* CoMnBr4 [C2/m]: r2SCAN+U+rVV10 density of states effective mass of holes 6.1 m0, effective valence band density of states (300 K) 3.8e+20 cm^-3, energy separation to the next valence band of the same spin 0.00 eV
* Sn3GeSe4 [Pmn21]: r2SCAN+rVV10 shifted to the HSE06 gap calculated blueshift of the absorption onset from the bandgap 0.03 eV, threshold energy for direct absorption of 10 per micrometer 0.90 eV, absorption coefficient at 589 nm from direct transitions 75 per μm, photovoltaic efficiency limit of a 0.5 μm film from direct optical transitions 13.4 %